r²SCAN predicts that Sr2AuP [Fm-3m, no. 225] has an incompressibility of 49 GPa.
PBEsol predicts that RbInSnBr6 [P312, no. 149] has a conduction-band effective mass of 0.86 m_0.
LDA predicts that FePTe [P21/c, no. 14] has a calculated band gap of 0.72 eV.
MACE-MPA-0 (machine-learned potential) predicts that Ca2Zn3 [Immm, no. 71] has a formation energy of -0.27 eV atom⁻¹.
r²SCAN predicts that VMnZn [I4mm] has a density of states N(E) averaged over approximately EF ± 0.2 eV of 0.532 states/eV per atom and a mean Fermi velocity ⟨vF⟩ of 1.644 10⁵ m/s.
rMS-RPBEl gives Ba3Al2MoO9 [P-3m1] a calculated band gap of 1.94 eV.
PET-OMAD-S (machine-learned potential) gives KRhS2 [P-3m1, no. 164] (remark: without LO-TO splitting) a top zone-centre optical mode of 323 cm^-1.
r²SCAN predicts that Pt4GaSn [P4/mmm] has a D_calc of 14.96 g/cc, an average nearest-neighbor distance of 2.564 Å, a cell parameter a of 3.969 Å, a lattice parameter c of 6.828 Å and a mean distance d_avg of the 8 nearest atoms from the Sn site of 2.703 Å.
PET-OMAD-S (machine-learned potential) predicts that In2SnSe [I-42d, no. 122] has a volume per atom of 32.4 Å3/atom.
HSE06 predicts that TiMnCoSn [F-43m, no. 216] has a calculated Eg^dir of 1.360 eV, a Hill shear modulus of 133.2 GPa, an aggregate Young's modulus Y (VRH) of 327.3 GPa, a single-crystal elastic constant C11 of 368.4 GPa, a single-crystal elastic constant C12 of 117.3 GPa and a single-crystal elastic constant C44 of 138.5 GPa.
PBEsol gives TaMoW2 [Fm-3m, no. 225] (at the lattice parameters of TaNbW2) (remark: doubtful) a mean Fermi velocity ⟨vF⟩ of 7.870 10⁵ m/s.
As measured, VPt3 (phase not stated) has an ordered moment of 1 μB (for V, 1.7 K, atomically ordered). HSE06 predicts that L12 VPt3 has a density of states N(E) averaged over approximately EF ± 0.2 eV of 0.456 states/eV per atom, a spin polarisation near the Fermi level of 51.26 % and a largest single-site spin moment (m_max) of 1.941 μB.
PET-OMAD-S (machine-learned potential) predicts that YSn3Sb4 [Pm-3m, no. 221] has a Hill shear modulus of 18.29 GPa, an aggregate Young's modulus Y (VRH) of 49.21 GPa, a highest phonon frequency at q = 0 for the cell used in the calculation of 170.3 cm^-1 and a VRH Poisson's ratio of 0.345.
HSE06 gives SrPbP [P4/nmm, no. 129] (at a pressure of 3 GPa) (remark: without LO-TO splitting) a top zone-centre optical mode of 346 cm^-1.
r²SCAN predicts that TiCoPtCu [F-43m] has a cell parameter a of 5.932 Å, a D_calc of 11.63 g/cc and an average nearest-neighbor distance of 2.569 Å.
PBEsol predicts that RbInF2Cl2 [P4/mmm] has a 193 nm refractive index of 1.708, an extinction coefficient at 193 nm of 0.287, an orientationally averaged refractive index in the long-wavelength limit of 1.628 and a double refraction (ne − no) of 0.149.